First-principles data

r²SCAN run on stannite CuZn2InS4 (space group I-42m, no. 121), Hg replacing Zn (Hg_Zn), 1 in 8 finished: ΔE_sub = 1.61 eV
MS-PBEl run on hexagonal Ba2PtCuSb2 (space group P-6m2, no. 187), Ge replacing Sb (Ge_Sb) (next to 3 Pt), 1 in 8 (remark: doubtful: it includes the strain energy of another functional's geometry) finished: ΔE_sub = 0.68 eV
PET-OMAD-S (machine-learned potential) run on rhombohedral ordered YTe0.5S0.5 (space group R3m, no. 160), P replacing Te (P_Te), 1 in 13 finished: ΔE_sub = 0.15 eV
PBEsol run on majindeite (Mg2Mo3O8), Ag replacing Mo (Ag_Mo), 1 in 6 (remark: doubtful: this method may have relaxed the cell to another structure than the given one) finished: ΔE_sub = 5.20 eV